Simulation summary

[GGA-PBE] ScInN₂ (100) surface (C2/m, No. 12), 20.4-Å-thick slab: electron affinity (EA) = 2.43 eV
[rev-vdW-DF2] MoSeTe (P6₃mc, No. 186), two-dimensional crystal, N = 2 layers (remark: doubtful): electron affinity (EA) = 4.96 eV
[HSE06@PBE] In2SeS (R3m), sheet, 3 layers (remark: doubtful): electron affinity (EA) = 4.82 eV
[DFT-LDA] W2Se3S (Cm), sheet, 2 layers (remark: doubtful): electron affinity (EA) = 4.03 eV
[GGA-PBEsol] α-quartz silica (0001) surface (P3₂21, No. 154), 16.3-Å-thick slab: electron affinity (EA) = 4.57 eV; vs experiment: SiO2 (phase not stated): electron affinity 0.9 eV
[rSCAN] BaCdAsF (P4/nmm), (100) surface, 4.4 Å film: electron affinity (EA) = 2.75 eV
[GGA-PBEsol] titanium dioxide (101̄1) surface (P3₁21, No. 152), 3.9-Å-thick slab: electron affinity (EA) = 4.80 eV; vs experiment: TiO2 (rutile, P42/mnm): electron affinity 3.9 eV (approximate)
[PBEsol+U] cuprite (cuprous oxide), (111) surface, 4.9-Å-thick slab: electron affinity (EA) = 4.47 eV; vs experiment: Cu2O (cuprite, Pn-3m): electron affinity 3.1 eV (300 K, approximate value)
[GGA-PBE] magnesium metasilicate (100) surface (C2/m, No. 12), 12.6-Å-thick slab: electron affinity (EA) = 3.20 eV
[GGA-PBEsol] ScInGaN3 (P3m1), (11-20) surface, 9.5 Å film: electron affinity (EA) = 4.40 eV
[PBE+D3] wurtzite indium nitride (101̄0) surface (P6₃mc, No. 186), 9.2-Å-thick slab: electron affinity (EA) = 4.66 eV; vs experiment: InN (P63mc): electron affinity 5.8 eV
[HSE06 hybrid DFT] silicon-I (111) surface, 15.7 Å thick hydrogen-passivated film: electron affinity (EA) = 3.57 eV